Simulation summary

| compound | symmetry | system | theory | remark | isotropic ²⁹Si hyperfine coupling a [MHz] | axial ²⁹Si hyperfine coupling b (A∥ = a + 2b) [MHz] |
|---|---|---|---|---|---|---|
| HfSiO4 | I41/amd | Sn on Hf's site, charge +1, spin 1/2, about C1 symmetry, nucleus: Si with 4 O at 1.60 to 1.66 Å, 1.66 Å from the atom with the most spin | HSE06 hybrid DFT | the isotropic part lacks core polarization | 21.6 | -0.88 |